AuSbS2 (P-1)
functional: DFT-PBEsol
formation energy: -0.12 eV/atom

Rh-Al compound Rh₄Al (I4/m)
functional: r2SCAN+D3(BJ)
formation energy: -0.41 eV/atom

Ba₂As (barium arsenide) (Fm3̄m)
functional: DFT-PBEsol
formation energy: -0.91 eV/atom

Ti-Pd-Ni-Ga compound TiPdNiGa (F4̄3m)
functional: DFT-PBEsol
formation energy: -0.60 eV/atom

Pd₄SeS₇ (P3m1)
functional: PET-OMat-S (machine-learned potential)
remark: doubtful: it includes the strain energy of another functional's geometry
formation energy: -0.18 eV/atom

Ba-Ca compound Ba₅Ca (Amm2)
functional: DFT-PBEsol
formation energy: 0.02 eV/atom

CsLi₃Ta₄S₁₂ (cesium lithium tantalum sulfide) (Im3̄)
functional: DFT-r2SCAN
formation energy: -1.14 eV/atom

Ti8ZnSb2 (C2/m)
functional: DFT (LDA)
remark: doubtful: it includes the strain energy of another functional's geometry
formation energy: -0.27 eV/atom

Mg-Cu-Zn compound Mg₄CuZn (I422)
functional: DFT-HSE06
remark: doubtful: it includes the strain energy of another functional's geometry
formation energy: -0.08 eV/atom

Y₈C₄Bi (C2/m)
functional: optB88-vdW
remark: doubtful: it includes the strain energy of another functional's geometry
formation energy: -0.52 eV/atom

Pb₃Sn₂STe₄ (Imm2)
functional: PET-MAD-S 1.6 (machine-learned potential)
formation energy: -0.45 eV/atom

CuCd₂AlSe₄ (copper cadmium aluminum selenide) (I4̄)
functional: DFT-HSE06
formation energy: -0.78 eV/atom